First-principles data

- ordered Hf$_{0.5}$Zr$_{1.5}$Zn (P4mm, No. 99), keeping the HfZr$_3$Cu$_2$ lattice: GGA-PBEsol electronic DOS in a window of about ±0.2 eV centered on the Fermi energy 1.005 states/eV per atom
- TiCr2CN2 (P3m1): AM05 electronic DOS in a window of about ±0.2 eV centered on the Fermi energy 0.560 states/eV per atom, maximum site-projected spin moment 0.000 μ_B
- K2AcScSe4 (P2/m): r²SCAN static dielectric constant κ 17.1
- B2NP (R3m), +3% biaxial strain in the (10-10) plane: QSGW calculated lowest direct band-gap energy E$_{dir}$ 2.143 eV
- Mo$_2$CP (P6$_3$/mmc, No. 194), keeping the V$_2$CP lattice: GGA-PBEsol (remark: doubtful) electronic DOS in a window of about ±0.2 eV centered on the Fermi energy 0.522 states/eV per atom
- Ti$_3$S$_3$Se$_2$Te (R3, No. 146), uniaxial strain ε = +3.6% along [0001]: rVV10 atomic volume 22.8 Å³/atom
- GaAgMgSe$_2$S (P1, No. 1): GGA-PBEsol (remark: doubtful) hole effective mass m$_h$* harmonically averaged over directions 0.884 m_e
- ordered CdBeS$_{1.5}$Se$_{0.5}$ (R3m, No. 160), uniaxial strain ε = -0.5% along [1$\bar{1}$00]: HSE calculated lowest direct band-gap energy E$_{dir}$ 2.622 eV
- Sc$_2$Ge$_2$Se$_7$ (C2/m, No. 12): optB86b-vdW electronic DOS in a window of about ±0.4 eV centered on the Fermi energy 0.270 states/eV per atom
- Cd$_2$NiCo (P4/mmm, No. 123): r²SCAN ΔH$_f$ 0.20 eV per atom
- Ir$_2$Ti$_2$Ca (I4/mmm, No. 139), under 2.5 GPa pressure: r²SCAN lowest optical phonon frequency at Γ (imaginary shown as negative) 111.8 cm⁻¹
- LiAgTe (Pnma, No. 62): GGA-PBEsol (remark: doubtful) hole effective mass m$_h$* harmonically averaged over directions 0.372 m_e
- ordered PbSe$_{0.5}$Te$_{0.5}$ (Pmc2$_1$, No. 26): LDA (remark: doubtful: it includes the strain energy of another functional's geometry) ΔH$_f$ -0.27 eV per atom
- InBN$_2$ (P$\bar{4}$m2, No. 115), uniaxial strain ε = +3% along [001]: GGA-PBEsol ΔE vs. the undeformed cell 9.057 meV per atom, tension-positive uniaxial stress 10.22 GPa
- W$_3$Nb (Immm, No. 71), under 6 GPa pressure: GGA-PBEsol atomic volume 15.7 Å³/atom
- Al$_5$Co$_4$Nb (P4/mmm, No. 123): HSE lowest optical phonon frequency at Γ (imaginary shown as negative) 102.5 cm⁻¹
- ZnBi2TiO6 (R3): SevenNet-0 (machine-learned potential) Hill-averaged shear modulus G$_H$ 24.24 GPa, isotropic Young's modulus in the Voigt–Reuss–Hill (VRH) scheme 65.94 GPa, elastic modulus C$_{11}$ 169.4 GPa, elastic modulus C$_{12}$ 94.38 GPa, elastic modulus C$_{13}$ 30.56 GPa, elastic modulus C$_{33}$ 105.2 GPa
- NiIrW$_6$ (Pm$\bar{3}$, No. 200), keeping the Nb$_6$IrNi lattice: rev-vdW-DF2 calculated band gap 0.00 eV
- PtRu$_4$Ti$_3$ (Pmmm, No. 47): MACE-MPA-0 (machine-learned potential) ΔH$_f$ -0.56 eV per atom
- CuPt4 (I4/m), -1.6% biaxial strain in the (001) plane: r²SCAN (remark: without LO-TO splitting) ω$_{max}$(Γ) 189 cm⁻¹
- wurtsalt ZrZnN$_2$, under 5 GPa pressure: CAM-B3LYP calculated band gap 6.15 eV
- LaRh2Pd4 (I4/mmm): r²SCAN ρ(300 K) 16.5 micro-ohm cm
- AgLu2AsSe2 (I-4m2): GGA-PBEsol bulk modulus K 52 GPa
- CS$_{14}$ (R$\bar{3}$m, No. 166), under 3 GPa pressure: HSE06+D3 (remark: without LO-TO splitting) ω$_{max}$(Γ) 1565 cm⁻¹
- CdRbK$_3$As$_2$ (R3m, No. 160): r²SCAN+D3(BJ)-ATM (remark: doubtful) static dielectric constant κ 7.9
- Ti2BC (Amm2): HSE transverse wave speed c$_T$ in a polycrystalline solid 6.751 km/s, Debye characteristic temperature from elastic data 1037 K
- SnZnBa (P6$_3$/mmc, No. 194): r²SCAN+SOC ΔH$_f$ -0.64 eV per atom
- Y$_2$GeS (I$\bar{4}$2d, No. 122): r²SCAN density 3.707 g/cm^3, ⟨d$_{NN}$⟩ 2.732 Å, a-axis lattice constant 6.181 Å, lattice constant c 13.25 Å, average Y-site bond length (4 nearest neighbors) 2.742 Å
- ordered Mg$_{0.5}$Zn$_{0.5}$Sc$_2$O$_4$ (R3m, No. 160): GGA-PBEsol long-wavelength refractive index n$_∞$ averaged over polarisation directions 2.080, optical anisotropy Δn (n$_e$ − n$_o$) -0.075
- ordered Sn$_{0.5}$Ge$_{2.5}$N$_4$ (F$\bar{4}$3m, No. 216), -1.6% (001) biaxial strain: GGA-PBEsol ΔE vs. the undeformed cell 5.774 meV per atom, direction-averaged in-plane stress σ$_{ip}$ (positive for tension) -5.598 GPa
- brownmillerite Sr2In2O5 (Ima2), -0.8% uniaxial strain along [100]: GGA-PBEsol (remark: doubtful) static dielectric constant κ 13.6
- Zr$_3$P$_4$ (I$\bar{4}$3d, No. 220): PET-OMat-S (machine-learned potential) (remark: without LO-TO splitting) ω$_{max}$(Γ) 311 cm⁻¹